First-principles data

- CaTiCd4Sb4 (P2/m): RPBE (remark: doubtful) DOS near EF (about ±0.2 eV) 0.429 states/eV per atom
- orthorhombic PtGe, (001)-plane biaxial strain: +0.75%: DFT-LDA DOS near EF (about ±0.2 eV) 0.244 states/eV per atom, strain energy per atom 1.298 meV atom⁻¹, mean in-plane normal stress in the tension-positive convention 1.804 GPa
- NiCu2Zn (#123), uniaxially strained by +1.6% along [110]: GGA-PBE DOS near EF (about ±0.2 eV) 0.286 states/eV per atom, mean magnitude of the group velocity on the Fermi surface 6.351 10⁵ m/s, strain energy per atom 1.413 meV atom⁻¹, uniaxial stress (tension positive) 2.587 GPa
- WMoP2Br2 (#187): vdW-DF-cx DOS near EF (about ±0.2 eV) 0.947 states/eV per atom